r2SCAN+rVV10 predicts that an SnS-type monolayer of SnGeSSe (Ge and Se above, Sn and S below) (relaxed from a polar start) (remark: not checked against measurements) has an EV − E_vac(top) at 0.80 along Γ→X of -5.113 eV and a conduction band minimum at 0.81 of the way along Γ–Y relative to the top vacuum level of -3.552 eV.
DFT (LDA) predicts that WSe2 (6L, AbA-BcB-AbA-BcB-CaC-BcB) (atomic planes listed from the bottom, A/B/C for anions and a/b/c for cations) (remark: not checked against measurements) has a vacuum-aligned VBM (upper-side vacuum) of -5.046 eV and a CBM vs. vacuum (top surface) of -4.111 eV.
DFT (LDA) gives an α-In2Se3-structured In2Te3 single layer (initialized polar with the tetrahedrally coordinated metal underneath the octahedrally coordinated one, then relaxed) (remark: not checked against measurements; another form is lower than the polar one) a vacuum-aligned VBM (upper-side vacuum) of -5.622 eV and a CBM vs. vacuum (top surface) of -4.964 eV.
DFT (LDA) gives an AbbA BccB In2SeTe homobilayer of GaSe-type layers, sequence Se-In-In-Te / Te-In-In-Se from the bottom up (atomic planes listed from the bottom, A/B/C for anions and a/b/c for cations) (remark: not checked against measurements) a vacuum-aligned VBM (upper-side vacuum) of -5.604 eV and a CBM vs. vacuum (top surface) of -4.812 eV.
DFT (LDA) gives a bilayer of MoSiGeN4 (N-Si-N-Mo-N-Ge-N from the bottom) in AbBcBbA BaAcAaB stacking (sites lettered from the bottom, anions in capitals) (remark: not checked against measurements) a vacuum-aligned VBM (upper-side vacuum) of -5.894 eV and a CBM vs. vacuum (top surface) of -5.169 eV.
r2SCAN+rVV10 gives a parallel bilayer of MoSi2N4 in AbBcBbA BcCaCcB stacking (under a vertical pressure of 4 GPa, sites lettered from the bottom, anions in capitals) (remark: not checked against measurements) a VBM at Γ relative to the vacuum level above of -5.119 eV, a layer-resolved VBM weight (layer 1, numbered bottom to top) of 95 %, a layer-resolved VBM weight (layer 2, numbered bottom to top) of 5 %, a conduction band minimum at K relative to the top vacuum level of -3.524 eV, a layer 1 character of the conduction-band minimum (bottom layer = 1) of 0.00 % and a layer 2 character of the conduction-band minimum (bottom layer = 1) of 100 %.
DFT (LDA) gives a 4-layer stack of GaS in AbbA CaaC BccB CbbC stacking (sites lettered from the bottom, anions in capitals) (remark: not checked against measurements) a vacuum-aligned VBM (upper-side vacuum) of -5.792 eV and a CBM vs. vacuum (top surface) of -4.191 eV.
r2SCAN+rVV10 gives a ZrS2/CuGaP2Se6 heterostructure (monolayer on polar monolayer) (commensurate √3×√3/1×1 stack, 30° relative rotation, matching strain applied to the polar layer, its dipole moment directed towards ZrS2, which faces its copper side) (remark: not checked against measurements) a VBM vs. top-side vacuum level at Γ (supercell, folded BZ) of -5.803 eV, a layer-resolved VBM weight (layer 1, numbered bottom to top) of 100 %, a layer-resolved VBM weight (layer 2, numbered bottom to top) of 0.00 %, a conduction band minimum relative to the vacuum above, at M in the supercell's folded zone of -5.290 eV, a layer 1 character of the conduction-band minimum (bottom layer = 1) of 2 % and a layer 2 character of the conduction-band minimum (bottom layer = 1) of 98 %.
optB86b-vdW gives an antiparallel heterostructure with CdI2-type ZnBr2 as the upper layer and ZrS2 as the lower layer, AbC BaC stacked (stacking order: bottom → top, anions: uppercase, in-plane lattices: strained to match) (remark: not checked against measurements) a vacuum-aligned VBM (upper-side vacuum) of -6.541 eV and a CBM vs. vacuum (top surface) of -5.348 eV.
r2SCAN+rVV10 gives 2L MoSSe (SMoSe–SeMoS, AbA BcB stacking) (P⊥ = 8 GPa, sites bottom → top, anions uppercase) (remark: not checked against measurements) a VBM at Γ relative to the vacuum level above of -5.733 eV, a layer-resolved VBM weight (layer 1, numbered bottom to top) of 44 %, a layer-resolved VBM weight (layer 2, numbered bottom to top) of 56 %, a conduction band minimum at K relative to the top vacuum level of -4.753 eV, a layer 1 character of the conduction-band minimum (bottom layer = 1) of 100 % and a layer 2 character of the conduction-band minimum (bottom layer = 1) of 0.00 %.
HSE06 on r2SCAN+rVV10 geometries predicts that an AbbA CbbC bilayer of GaSe-type In2SSe with an S/S interface, atomic planes Se-In-In-S-S-In-In-Se from the bottom (atomic planes listed from the bottom, A/B/C for anions and a/b/c for cations) (remark: not checked against measurements) has an E_VBM relative to the top-surface vacuum level, at k = Γ + 0.11(K − Γ) of -6.311 eV, a layer-resolved VBM weight (layer 1, numbered bottom to top) of 50 %, a layer-resolved VBM weight (layer 2, numbered bottom to top) of 50 %, an E_CBM at Γ w.r.t. the vacuum above the top surface of -4.249 eV, a layer 1 character of the conduction-band minimum (bottom layer = 1) of 50 % and a layer 2 character of the conduction-band minimum (bottom layer = 1) of 50 %.
DFT-r2SCAN predicts that monolayer CuBiP2Se6 with a CuInP2S6-type structure (upward-pointing dipole, relaxed from a polar starting structure) (remark: not checked against measurements) has a vacuum-aligned VBM (upper-side vacuum) of -5.711 eV and a CBM vs. vacuum (top surface) of -4.011 eV.
rev-vdW-DF2 with spin-orbit coupling gives 6-layer WS2 with stacking order AbA-CaC-AbA-BcB-AbA-BcB (atomic planes listed from the bottom, A/B/C for anions and a/b/c for cations) (remark: not checked against measurements) a VBM at Γ relative to the vacuum level above of -5.381 eV, a layer-resolved VBM weight (layer 1, numbered bottom to top) of 1 %, a layer-resolved VBM weight (layer 2, numbered bottom to top) of 7 %, a layer-resolved VBM weight (layer 3, numbered bottom to top) of 24 %, a layer-resolved VBM weight (layer 4, numbered bottom to top) of 39 % and a layer-resolved VBM weight (layer 5, numbered bottom to top) of 24 %.
rev-vdW-DF2 with spin-orbit coupling predicts that 2L WSSe (SeWS–SWSe, AbA BcB stacking) (biaxially strained by +4%, stacking written from the bottom layer up, anion sites capitalized) (remark: not checked against measurements) has a VBM at Γ relative to the vacuum level above of -4.643 eV, a layer-resolved VBM weight (layer 1, numbered bottom to top) of 45 %, a layer-resolved VBM weight (layer 2, numbered bottom to top) of 55 %, a conduction band minimum at K relative to the top vacuum level of -4.292 eV, a layer 1 character of the conduction-band minimum (bottom layer = 1) of 98 % and a layer 2 character of the conduction-band minimum (bottom layer = 1) of 2 %.
DFT (LDA) predicts that bilayer PbBr2 with CdI2-type layers in parallel AbC BcA registry (atomic planes listed from the bottom, A/B/C for anions and a/b/c for cations) (remark: not checked against measurements) has a vacuum-aligned VBM (upper-side vacuum) of -6.905 eV and a CBM vs. vacuum (top surface) of -4.468 eV.
DFT (LDA) gives monolayer α-In2Se3-type Al2SSe2 whose planes run S, Al, Se, Al, Se from the bottom (initialized polar with the tetrahedrally coordinated metal underneath the octahedrally coordinated one, then relaxed) (remark: not checked against measurements; another form is lower than the polar one) a vacuum-aligned VBM (upper-side vacuum) of -6.453 eV and a CBM vs. vacuum (top surface) of -5.394 eV.
rev-vdW-DF2 gives a bilayer of GaSe-type GaInS2 (S-In-Ga-S from the bottom) on GaSe in AbbA CbbC stacking (stacking order: bottom → top, anions: uppercase, in-plane lattices: strained to match) (remark: not checked against measurements) a vacuum-aligned VBM (upper-side vacuum) of -5.643 eV and a CBM vs. vacuum (top surface) of -4.607 eV.